{"formula": "Ni2Al3Ge", "sg": "No. 62", "xc": "r2SCAN meta-GGA", "ratio of the second-largest to the largest principal plasma energy": 0.86, "solar absorptance of a flat surface [%]": 31, "visible light transmission (VLT) at 10 nm film thickness [%]": 47, "localized surface plasmon resonance quality factor −ε_1/ε_2 at 800 nm": 3.15, "power reflection coefficient at 800 nm [%]": 87, "variation of reflectance R with polarisation at 800 nm [points]": 1}
{"formula": "Zr2CoCuSn2", "sg": "No. 115", "xc": "r2SCAN meta-GGA", "crystal density [g/cm3]": 7.75, "formation energy with respect to competing phases [meV atom⁻¹]": -79, "atomization energy per atom [eV per atom]": 4.95}
{"formula": "Mg2ZrS3", "sg": "P-3m1", "xc": "r2SCAN+rVV10", "energy width ΔE of the transparent range above the lowest plasmon resonance [eV]": 0.00, "width of the photon-energy range with indefinite permittivity [eV]": 1.16, "CIE 1976 a,b chroma": 20, "lightness L*": 47, "CIELAB red–green component": 19, "b* (yellowness/blueness)": 6}
{"formula": "Sc4GeS3", "sg": "No. 47", "xc": "r2SCAN meta-GGA", "computed band gap E_g [eV]": 0.0}
{"formula": "Na4BeN2", "sg": "No. 166", "xc": "r2SCAN meta-GGA", "K_0 [GPa]": 46}
{"formula": "CaHf2Sn4", "sg": "No. 139", "xc": "r2SCAN meta-GGA", "net spin moment [μB/atom]": 0.0}
{"formula": "Ni4Ga3Ge", "sg": "No. 229", "xc": "r2SCAN meta-GGA", "formation energy per atom [eV per atom]": -0.3}
{"formula": "CaAl3NOF12", "sg": "R3m", "xc": "r2SCAN+rVV10", "crystal density [g/cm3]": 2.38, "formation energy with respect to competing phases [meV atom⁻¹]": 40, "atomization energy per atom [eV per atom]": 5.13}
{"formula": "RbWN2", "sg": "No. 227", "xc": "r2SCAN meta-GGA", "formation energy per atom [eV per atom]": -0.5}
{"formula": "MgHf3S6", "sg": "No. 12", "xc": "r2SCAN+rVV10", "ω_p (E ∥ a) [eV]": 2.72, "intraband plasma frequency for b-axis polarisation [eV]": 4.11, "ħω_p,c [eV]": 3.42, "highest Drude plasma frequency along any direction [eV]": 4.11}
{"formula": "Li8InGa7Te16", "sg": "No. 81", "xc": "r2SCAN+rVV10", "formation energy per atom [eV per atom]": -0.7}
{"formula": "BaMgPt2O6", "sg": "No. 20", "xc": "HSE06 hybrid DFT", "computed band gap E_g [eV]": 3.9}
{"formula": "Cs3AuAl4O8", "sg": "No. 2", "case": "temperature: 300", "xc": "Boltzmann equation in PET-MAD, on a structure that the potential relaxed and DFT didn't", "average lattice thermal conductivity at 300 K from the Boltzmann transport equation with a machine-learned potential [W/m·K]": 1.13, "phonon thermal conductivity in the direction of highest conductivity at 300 K from Boltzmann transport calculations with an ML potential [W/m·K]": 1.66, "κ_L along the lowest-κ direction at 300 K (MLIP, BTE) [W/m·K]": 0.35, "ratio of largest to smallest principal lattice thermal conductivity at 300 K from the phonon Boltzmann equation with a machine-learnt potential": 4.69, "average isotopically pure lattice thermal conductivity at 300 K (BTE, machine-learning potential) [W/m·K]": 1.13, "MLIP-BTE average phonon linewidth normalized by frequency at 300 K [%]": 2.81}
{"formula": "Au2In3", "sg": "No. 164", "xc": "r2SCAN meta-GGA", "net spin moment [μB/atom]": 0.0}
{"formula": "BaCaAu4", "sg": "No. 191", "xc": "r2SCAN meta-GGA", "K_0 [GPa]": 61}
{"formula": "ThOTe", "sg": "No. 129", "xc": "Meep, on r2SCAN+rVV10 with the gap of HSE06", "extinction ratio of the wire grid at 193 nm [dB]": 29.0, "transmittance of the wire-grid polariser at a wavelength of 193 nm [%]": 27}
{"formula": "K3NiO4", "sg": "No. 42", "xc": "r2SCAN+U", "formation energy per atom [eV per atom]": -1.1}
{"formula": "Sc5Si2S3", "sg": "No. 59", "xc": "r2SCAN meta-GGA", "volume [Å3/atom]": 18}
{"formula": "MgMnO3", "sg": "No. 148", "xc": "r2SCAN+U", "crystal density [g/cm3]": 4.37, "formation energy with respect to competing phases [meV atom⁻¹]": -5}
{"formula": "WC-type MoP", "xc": "r2SCAN meta-GGA", "crystal density [g/cm3]": 7.31, "formation energy with respect to competing phases [meV atom⁻¹]": -114, "atomization energy per atom [eV per atom]": 5.22, "N(E_F) [per eV per atom]": 0.37, "experimental value": "density = 7.34 g/cm³ (hexagonal, 298 K)"}
{"formula": "ZrOsTe", "sg": "F-43m", "xc": "r2SCAN+rVV10", "crystal density [g/cm3]": 10.82, "formation energy with respect to competing phases [meV atom⁻¹]": 195, "atomization energy per atom [eV per atom]": 6.24}
{"formula": "Mg4VO5", "sg": "No. 166", "xc": "r2SCAN+U", "crystal density [g/cm3]": 4.01, "formation energy with respect to competing phases [meV atom⁻¹]": 8}
{"formula": "luzonite-type InGa3P4", "sg": "No. 215", "xc": "r2SCAN meta-GGA", "net spin moment [μB/atom]": 0.0}
{"formula": "LiBeN", "sg": "No. 129", "xc": "HSE06 hybrid DFT", "computed band gap E_g [eV]": 5.0}
{"formula": "MgGeTe2", "sg": "No. 166", "xc": "HSE06, on the structure from r2SCAN+rVV10, of the electrons alone, at long wavelengths", "optical birefringence from the HSE06 hybrid functional": 0.362, "n (HSE06)": 3.961}
{"formula": "CsSmSiS4", "sg": "No. 19", "xc": "HSEsol", "remark": "4f levels left out", "computed direct band gap [eV]": 3.78, "computed E_g (with SOC) [eV]": 3.74}
{"formula": "Cs8Te", "sg": "No. 87", "xc": "r2SCAN meta-GGA", "net spin moment [μB/atom]": 0.0}
{"formula": "Ag2Sc3AsTe4", "sg": "R-3m", "xc": "r2SCAN meta-GGA", "K_0 [GPa]": 62}
{"formula": "MnRuAl3", "sg": "No. 99", "xc": "r2SCAN meta-GGA", "maximum on-site magnetic moment [Bohr magnetons]": 3.42, "μ_0M [T]": 0.21, "absolute DOS spin polarization at E_F [%]": 15, "energy of the lowest non-ferromagnetic order relative to the ferromagnetic state [meV per magnetic atom]": -14}
{"formula": "Ba3Pb3Ti5GeO18", "sg": "No. 8", "xc": "r2SCAN meta-GGA", "K_0 [GPa]": 80}
{"formula": "LaZnAlP2O", "sg": "No. 160", "case": "temperature: 300", "xc": "HSE06 hybrid DFT", "largest principal value of the lattice thermal conductivity tensor at 300 K (HSE06, phonon BTE) [W/m·K]": 11.47, "mean phonon thermal conductivity κ_ph at 300 K for isotopically pure material (Boltzmann transport, HSE06) [W/m·K]": 10.29, "four-phonon scattering fraction for heat-carrying phonons at 300 K (BTE, HSE06) [%]": 5.5, "MFP below which phonons contribute 50% of κ_lat at 300 K (HSE06, BTE) [nm]": 111.0, "HSE06 lattice thermal conductivity in the a direction at 300 K from the phonon BTE [W/m·K]": 11.47, "lattice thermal conductivity along the b axis at 300 K from the Boltzmann transport equation with HSE06 [W/m·K]": 11.47}
{"formula": "BiIrTe", "sg": "No. 198", "case": "(100) facet", "xc": "r2SCAN+rVV10", "ionization energy [eV]": 4.8}